Calculated properties

When intermetallic Zr2CrAg in P4/mmm (constrained to the Zr2MoAg lattice) is calculated with LDA, the DOS near EF (about ±0.2 eV) is 1.048 states/eV per atom and the avg. Fermi velocity vF is 2.947 10⁵ m/s.
When Ba4Hg2AsP3 in P1 (P1-type order, 38% pairs of dissimilar atoms) is calculated with HSE06, the E − E(Cm order, 44% unlike pairs) is 3.463 meV/atom.
When In3B2Sb3P2 in C2/m is calculated with GGA-PBEsol, the cell volume per atom is 20.7 Å3/atom.
When intermetallic CrPt7 in I4/mmm (ε_[001] = +1.5%, uniaxial) is calculated with r²SCAN, the cell volume per atom is 15.1 Å3/atom.
We ran PBEsol+DMFT on PdNb2Se6 (palladium niobium selenide) in C2/m (biaxially strained by -1.5% in the (100) plane) and found that its largest local d moment surviving at long times in the paramagnet is 0.000 μ_B, its largest instantaneous d-shell moment m_inst is 1.674 μ_B and its ratio of the quasiparticle effective mass to the band mass is 1.062.
When Cs2AgCoCl6 (cesium silver cobalt chloride) in P-3m1 is calculated with LDA, the reciprocal of the direction-averaged inverse hole effective mass is 3.364 m0, the Voigt–Reuss–Hill shear modulus is 7.75 GPa, the Hill-averaged Young's modulus is 19.99 GPa, the single-crystal elastic constant C11 is 42.09 GPa and the single-crystal elastic constant C12 is 12.64 GPa.
We ran MEAM (force field) on intermetallic Pt8Al in I4/mmm (ε_[001] = -1%, uniaxial) and found that its cell volume per atom is 14.8 Å3/atom.
When KRb3Li4Te4 (potassium rubidium lithium telluride) in I4mm (biaxially strained by -1% in the (001) plane) is calculated with HSE06 (remark: doubtful), the reciprocal of the direction-averaged inverse hole effective mass is 0.769 m0.
We ran rVV10 on C10H10Cl2CdN6O2 in P-1 (at 3 GPa) and found that its cell volume per atom is 9.6 Å3/atom.
We ran PET-MAD-S 1.6 (machine-learned potential) on In2SnS5 (indium tin sulfide) in P1 and found that its Voigt–Reuss–Hill shear modulus is 10.61 GPa, its Hill-averaged Young's modulus is 26.56 GPa, its Poisson's ratio from the Hill-averaged bulk and shear moduli is 0.252, its polycrystalline longitudinal sound velocity is 2.999 km/s, its transverse sound velocity vt of the polycrystalline aggregate is 1.726 km/s and its Debye temperature (elastic) is 184.4 K.
We ran HSE06 on SrPd2GeP in I4mm (remark: doubtful: it includes the strain energy of another functional's geometry) and found that its formation enthalpy is -0.88 eV/atom.
When CdPbCu4O6 (cadmium lead copper oxide) in Pmm2 (constrained to the CaCdCu4O6 lattice) is calculated with LDA, the DOS near EF (about ±0.4 eV) is 0.381 states/eV per atom.
When intermetallic TaRh6Ga in P4/mmm is calculated with SCAN, the DOS near EF (about ±0.2 eV) is 0.664 states/eV per atom.
We ran GGA-PBEsol on ordered CdSe0.5S0.5 in Pmc21 and found that its calculated lowest direct bandgap is 0.756 eV.
When intermetallic CoAu2Ga2 in P3m1 is calculated with HSEsol, the magnetic moment per atom is 0.38 Bohr magnetons per atom.
When W3ReS7Te in P3m1 is calculated with r2SCAN+D3(BJ), the cell volume per atom is 18.8 Å3/atom.
When Cu4AlGa2BS8 in C2 (-1.5% (001) biaxial strain, out-of-plane dimension fixed) is calculated with HSE06, the average nearest-neighbour interatomic distance is 2.151 Å, the minimum first-shell distance around B is 1.945 Å and the longest center-to-vertex distance in the B coordination polyhedron is 1.949 Å.
We ran GGA-PBEsol on CaHfN2 in P4/nmm and found that its calculated VBM–CBM gap is 1.67 eV.
When MgMoF6 (magnesium molybdenum fluoride) in P-31c is calculated with CHGNet 0.3.0 (machine-learned potential), the Voigt–Reuss–Hill shear modulus is 20.53 GPa, the Hill-averaged Young's modulus is 48.35 GPa, the single-crystal elastic constant C11 is 37.31 GPa, the single-crystal elastic constant C12 is 11.53 GPa, the single-crystal elastic constant C13 is 18.73 GPa and the single-crystal elastic constant C33 is 63.00 GPa.
When Sr4Cr2C (strontium chromium carbide) in I41/amd is calculated with r²SCAN (remark: not the ground state), the magnetic moment per atom is 1.57 Bohr magnetons per atom.
When calcite-type manganese carbonate (ε_[0001] = +1%, uniaxial) is calculated with r²SCAN, the me* is 1.39 m0.
When Mg2TiSiN4 in Pmn21 (biaxially strained by +0.5% in the (001) plane) is calculated with HSE06, the cell parameter a is 6.396 Å, the b-axis length is 5.712 Å, the c is 5.018 Å, the density is 3.272 g/cm^3, the average nearest-neighbour interatomic distance is 1.842 Å and the minimum first-shell distance around Mg is 2.039 Å.
We ran HSEsol on a 2D sheet of ScGeBiTe4 (both in-plane lattice constants changed by +1.5%) and found that its calculated lowest direct bandgap is 1.180 eV and its reciprocal of the direction-averaged inverse hole effective mass is 0.505 m0.
When intermetallic IrCuAl2 in Cmme (ε_[010] = -1.6%, uniaxial) is calculated with r²SCAN, the DOS near EF (about ±0.2 eV) is 0.079 states/eV per atom, the total energy per atom referenced to zero strain is 3.348 meV/atom and the σ_uniaxial (tensile > 0) is -5.080 GPa.
When Ag3BiSe4 (silver bismuth selenide) in I-42m is calculated with LDA, the DOS near EF (about ±0.2 eV) is 0.568 states/eV per atom.
When PbGeSi4N8 in I-4 is calculated with GGA-PBEsol, the calculated VBM–CBM gap is 1.81 eV.
We ran MACE-MPA-0 (machine-learned potential) on Cr7Si (chromium silicide) in I4/mmm and found that its Voigt–Reuss–Hill shear modulus is 105.9 GPa, its Hill-averaged Young's modulus is 272.3 GPa, its single-crystal elastic constant C11 is 351.7 GPa, its single-crystal elastic constant C12 is 156.6 GPa, its single-crystal elastic constant C13 is 132.9 GPa and its single-crystal elastic constant C33 is 357.1 GPa.
We ran r²SCAN on BaHTeI in P63mc and found that its cell volume per atom is 38.5 Å3/atom.
We ran PET-MAD-S 1.6 (machine-learned potential) on In4NPAs2 in P3m1 (at a pressure of 4 GPa) and found that its cell volume per atom is 23.0 Å3/atom.
When Li2MnCl4 (lithium manganese chloride) in I-42m (biaxially strained by +0.8% in the (001) plane) is calculated with HSE06, the largest local magnetic moment (spin contribution) is 4.292 μ_B.
When CrWP8 in C2 is calculated with vdW-DF2, the DOS near EF (about ±0.2 eV) is 0.147 states/eV per atom.
When Mn3Cr5Fe3Si5 in R3m (-3% biaxial strain in the (0001) plane) is calculated with r²SCAN (remark: doubtful: the cells may be in different spin or electronic states, so their differences needn't come from the stated change), the DOS near EF (about ±0.4 eV) is 0.423 states/eV per atom.